Calculated properties

compound  space group  case  functional  remark  result
Hf<sub>3</sub>Ge<sub>2</sub>  P4/mbm, no. 127  (101) surface, 6.5 Å film  optB88-vdW  doubtful: it includes the strain energy of another functional's geometry  surface energy 2.23 J m-2
Cr2SnSi3  C2  -  DFT (r2SCAN)  -  ΔH<sub>f</sub> 0.24 eV atom⁻¹
SnPt<sub>2</sub>LaP  P4/nmm, no. 129  (110) surface, 8.9 Å film  HISS  -  WF 4.14 eV
CoOsF6  R-3  (11-20) surface, 10.4 Å film  r2SCAN+rVV10  -  E<sub>vac</sub> − E<sub>VBM</sub> 6.61 eV
Y<sub>8</sub>As<sub>3</sub>Te<sub>4</sub>Se  R-3m, no. 166  neutral tellurium self-interstitial (Te<sub>i</sub>), 32-atom cell  DFT (r2SCAN)  -  maximum atomic displacement in the host lattice 2.595 Å
Ir<sub>2</sub>Ba<sub>2</sub>SO<sub>3</sub>  Pm, no. 6  -  LAK  doubtful: it includes the strain energy of another functional's geometry  energy of mixing ΔE<sub>mix</sub> (reference states: BaIrO<sub>2</sub> and BaIrS<sub>2</sub>, both in space group Cmcm) 75.63 meV atom⁻¹
AgSbTe<sub>2</sub>  C2/m, no. 12  (010) surface, 8.6 Å film  DFT (r2SCAN)  -  electron affinity (EA) 4.09 eV
SrGe<sub>2</sub>  R-3m, no. 166  arsenic incorporated on the germanium sublattice (As<sub>Ge</sub>) (site 1 of 2), 1 in 16  DFT (LDA)  -  theoretical energy separation between the highest filled and lowest empty states 0.000 eV